When MoCp(CO)2 adsorbed on Mo(110) is calculated with RPBE//rev-vdW-DF2 (remark: the same calculation in rev-vdW-DF2 missed its lab check), the formation energy (against Mo(s), CH4(g), H2O(g) and H2(g)) is 7.48 eV.

When BCl2 adsorbed on Ru(0001) is calculated with optB88-vdW//rev-vdW-DF2 (remark: the same calculation in rev-vdW-DF2 missed its lab check; some starts fell apart, so it may be short-lived), the formation energy (against HCl(g), BH3(g) and H2(g)) is -3.16 eV.

When F at an interstitial site in a-InGaZnO4 (fluoride site at q = -1, F–In bond lengths 2.08 and 2.15 Å, Fermi level at the CBM, referenced to ½F2) is calculated with DD-PBE0 (remark: a learned potential made the glass; not checked against measurements; one site in one model), the formation energy (charge -1) is -3.34 eV.